Calculated properties

Within r2SCAN meta-GGA, a Ga atom (bonded to 4 O; 3.88 Å from the defect) at an O vacancy holding one H (charge +1; as H on metal; the missing O was bonded to 2 Ga and 1 Zn; nearest metals Ga at 1.8 Å, Ga at 2.2 Å, Zn at 2.4 Å, Ga at 2.9 Å and Ga at 3.1 Å) in amorphous Ga-Zn mixed oxide with a molar Ga-to-Zn ratio of 5:1 (remark: not checked against measurements; a learned potential made the glass; without the cell's charged background, about 0.2 eV higher per unit of positive charge; with the core hole its sign may differ) is found to have an initial-state Ga 1s core-level shift (CLS) from the mean Ga binding energy in the defect-free film of -0.17 eV and a Ga 1s binding energy shift without final-state effects, relative to the same atom in the absence of the defect of 0.09 eV.